Simulation summary

1. ordered NbGa1.5Al1.5 (P-4m2, No. 115), substitutional Zr on the Nb site (Zr_Nb), 1 in 8: HSE06 theoretical electronic gap between occupied and empty levels 0.000 eV
2. Li2Tl (Cmcm, No. 63), substitutional Pb on the Tl site (Pb_Tl), 1 in 12: r2SCAN ΔE_sub -0.4 eV
3. PbCd2Te3 (Pmn2_1, No. 31), neutral vacant Te site (Va_Te) (next to 3 Cd and 1 Pb), 24-atom cell, from the pure elements: HSE06 (remark: doubtful: it includes the strain energy of another functional's geometry) defect formation energy 2.5 eV
4. Ca2Tl2S2BrCl (Pm, No. 6): HSE06 (remark: doubtful: it includes the strain energy of another functional's geometry) CaTlSCl–CaTlSBr mixing energy (R3m endmembers as reference) 0.111 meV per atom
5. La2Cu3Pd3Ni4 (Cmmm, No. 65): SCAN+rVV10 DOS within ~0.4 eV of EF 0.713 states/eV per atom
6. Cs2Cu3HfF12 (R-3m, No. 166), neutral F self-interstitial (F_i), 36-atom cell: PBEsol+U (remark: not the ground state; doubtful: the moment doesn't fit the electron count, so bands are partly filled on this k-mesh) theoretical maximum gap around the Fermi energy 2.212 eV, theoretical electronic gap between occupied and empty levels 0.000 eV
7. Pb2CdHgSn4Se8 (P2/m, No. 10): LAK DOS within ~0.4 eV of EF 0.197 states/eV per atom
8. MgScZr2 (P4mm, No. 99), (110) surface, 8.9 Å film: HSE03 theoretical E_gap 0.0 eV
9. NbVI6 (P-31m, No. 162), neutral H interstitial (H_i), 24-atom cell, from the pure elements: rVV10 defect formation energy 2.0 eV
10. ZnAlSbTe (R3m, No. 160), (11-20) surface, 4.3 Å film: LAK theoretical E_gap 2.1 eV
11. Ca4PdAu2Ag (R-3m, No. 166), (11-20) surface, 10.1 Å film: HSE06 (remark: doubtful: it includes the strain energy of another functional's geometry) surface formation energy 0.6 J/m2
12. CdHg2Zn3Te6 (Cm, No. 8), neutral vacant Hg site (Va_Hg) (site 2 of 2), 36-atom cell, from the pure elements: PET-OMAD-S+D3(BJ) (machine-learned potential) defect formation energy 1.3 eV
13. Li2LaBiSe4 (P2/m, No. 10), substitutional Sb on the Se site (Sb_Se) (next to 2 Bi, 1 La and 3 Li), 1 in 16: r2SCAN (remark: doubtful) total spin moment ms of the cell 0.111 Bohr magnetons, largest local magnetic moment (spin contribution) 0.046 Bohr magnetons
14. In5GaAs6 (P3m1, No. 156), substitutional P on the As site (P_As) (site 6 of 6), 1 in 18: r2SCAN ΔE_sub 0.0 eV
15. HfZr2Ti2N5 (Immm, No. 71), neutral vacant Zr site (Va_Zr), 50-atom cell, from the pure elements: r2SCAN+rVV10 defect formation energy 2.9 eV
16. Mg2ScCu (I4/mmm), (100) surface, 8.9 Å film: HSE06 theoretical E_gap 0.0 eV
17. 2H-TaS2, substitutional La on the Ta site (La_Ta), 1 in 8: r2SCAN+D3(BJ) (remark: doubtful: the cells may differ in a second way, such as a distortion that only some of them made, so their differences needn't come from the stated change) DOS within ~0.4 eV of EF 0.434 states/eV per atom
18. alpha-AgGaO2 (R-3m, No. 166), substitutional Pd on the Ga site (Pd_Ga), 1 in 7: PBEsol+U total spin moment ms of the cell 0.926 Bohr magnetons, largest local magnetic moment (spin contribution) 0.464 Bohr magnetons
19. Na2PtS2 (Cmc2_1, No. 36): PBEsol volume per atom 20 Å³ per atom
20. CaMgAl4 (F-43m), neutral Al vacancy, 48-atom cell: SOGGA DOS within ~0.4 eV of EF 0.517 states/eV per atom
21. CaIrP, (100) film, about 8 Å thick (on the ordered crystal's own axes), with La for the outermost Ca: LDA work function 3.2 eV
22. TiNi4P2 (P4_2/mnm, No. 136), substitutional Te on the P site (Te_P), 1 in 8: HSE12s DOS within ~0.4 eV of EF 0.513 states/eV per atom
23. Pb4Ge2TeSe5 (C2/m, No. 12): WC (remark: doubtful: it includes the strain energy of another functional's geometry) Pb2GeTe3–Pb2GeSe3 mixing energy (Immm endmembers as reference) 3.316 meV per atom
24. CoAg3Cu2 (P3m1, No. 156): BEEF-vdW (remark: doubtful: it includes the strain energy of another functional's geometry) formation energy per atom 0.2 eV atom⁻¹